Calculated properties

| compound | space group | system | theory | remark | surface energy [J m-2] |
|---|---|---|---|---|---|
| BaCuGe3 | I4mm | (100) surface, 9.0 Å film | HSE | doubtful: it includes the strain energy of another functional's geometry | 0.63 |
| Sr₂Ca₂Zn₃ (0001) | #166 | t_film = 8.8 Å | r²SCAN | - | 0.30 |
| Rh₂InSn (1 0 0) | #139 | t_film = 8.7 Å | WC | - | 1.14 |
| Y₄SnC₂Bi (112̄0) | #187 | t_film = 3.6 Å | GGA-PBEsol | - | 1.00 |
| MnRh₃Pt (0 1 0) | #11 | t_film = 7.6 Å | BEEF-vdW | not the ground state; doubtful: it includes the strain energy of another functional's geometry | 2.09 |
| Zr3Ir2PdAl3 | P-62m | (10-10) surface, 18.5 Å film | BEEF-vdW | doubtful: it includes the strain energy of another functional's geometry | 2.18 |
| Mn₂Fe₄Co (112̄0) | #160 | t_film = 6.1 Å | MEAM (force field) | - | 2.06 |
| SbP₅ (0 0 1) | #11 | t_film = 16.3 Å | GGA-PBEsol | - | 0.47 |
| LaIr2GaGe | P4/nmm | (100) surface, 12.6 Å film | MS-PBEl | doubtful: it includes the strain energy of another functional's geometry | 1.39 |
| YCu₄Zn₂ (1 0 1) | #139 | t_film = 3.9 Å | r2SCAN+SOC | doubtful: it includes the strain energy of another functional's geometry | 1.58 |
| orthorhombic PdSi (1 1 0) | - | t_film = 5.8 Å | r²SCAN | - | 1.44 |
| Nb2RhCo | P4/mmm | (110) surface, 5.9 Å film | r2SCAN-L | doubtful: it includes the strain energy of another functional's geometry | 2.32 |
| BaScSn (1 0 0) | #129 | t_film = 12.4 Å | MACE-MPA-0 (machine-learned potential) | - | 0.63 |
| Sr₂AgBi (1 1 0) | #225 | t_film = 11.2 Å | optB86b-vdW | doubtful: it includes the strain energy of another functional's geometry | 0.64 |
| Cd2HgTe3 | Cmc21 | (100) surface, 13.8 Å film | HSE | - | 0.20 |
| KNaCu₂Te₂ (112̄0) | #164 | t_film = 4.4 Å | SCAN+rVV10 | doubtful: it includes the strain energy of another functional's geometry | 0.48 |
| CsCaI3 | R-3c | (10-10) surface, 10.0 Å film | PBEsol+D3 | doubtful: it includes the strain energy of another functional's geometry | 0.35 |
| YPt₂Ge (101̄0) | #194 | t_film = 15.0 Å | GGA-PBEsol | - | 1.86 |
| GdSi (0 1 0) | #62 | t_film = 3.8 Å | r²SCAN | - | 1.24 |
| Cu₆InSn (112̄0) | #187 | t_film = 13.6 Å | GGA-PBEsol | - | 1.22 |
| La2MnNiO6 | P21/c | (010) surface, 8.1 Å film | HSEsol | doubtful: it includes the strain energy of another functional's geometry | 1.46 |
| Mg₂Cd₃Se₂Te₃ (1 0 0) | #119 | t_film = 6.7 Å | r2SCAN+D4 | - | 0.44 |
| Pd₃Au₂Al (0 1 0) | #65 | t_film = 6.2 Å | r²SCAN | - | 1.52 |
| Zr₂ZnN (1 0 0) | #63 | t_film = 4.9 Å | GGA-PBEsol | - | 2.21 |
| Nb4CrN5 | I4/m | (100) surface, 10.3 Å film | MACE-MPA-0 (machine-learned potential) | - | 1.09 |
| Nb₂WTiC₄ (112̄0) | #160 | t_film = 7.7 Å | HSE | doubtful: it includes the strain energy of another functional's geometry | 3.29 |
| TiVMo₂N₄ (112̄0) | #156 | t_film = 4.2 Å | GGA-PBEsol | - | 2.76 |
| Ca5Au2 | C2/c | (001) surface, 7.6 Å film | HSE | doubtful: it includes the strain energy of another functional's geometry | 0.60 |
| Mg₂MnSe₃ (1 0 0) | #44 | t_film = 4.2 Å | r²SCAN | not the ground state | 0.46 |
| TiNi₄ (1 1 0) | #87 | t_film = 7.9 Å | HSE12s | doubtful: it includes the strain energy of another functional's geometry | 2.15 |
| La3As2S | P-3m1 | (10-10) surface, 11.1 Å film | GGA-PBEsol | - | 1.62 |
| alpha-Li₂IrO₃ (0 1 0) | - | t_film = 8.4 Å | DFT-LDA | doubtful: it includes the strain energy of another functional's geometry | 3.21 |